Computed values

| formula | space group | case | functional | remark | N 1s XPS binding energy shift from the pristine host (initial-state approximation, one atom 2.9 Å away from the defect center) [eV] | N 1s XPS binding energy shift from the pristine host (initial-state approximation, one atom 3.0 Å away from the defect center) [eV] | N 1s XPS binding energy shift from the pristine host (initial-state approximation, one atom 3.1 Å away from the defect center) [eV] | Si 2p XPS binding energy shift from the pristine host (initial-state approximation, one atom 3.7 Å away from the defect center) [eV] | N 1s XPS binding energy shift from the pristine host (initial-state approximation, one atom 3.9 Å away from the defect center) [eV] | initial-state ΔE$_{B}$(Si 2p), defective minus perfect crystal, for a single atom 3.9 Å from the defect centre (lower signed value of 2 site types there) [eV] |
|---|---|---|---|---|---|---|---|---|---|---|
| β-Si3N4 | P63/m | Ge on Si's site next to Ti on Si's site, charge 0 | r2SCAN | such values missed their lab check | 0.07 | 0.13 | -0.38 | -0.04 | 0.17 | -0.14 |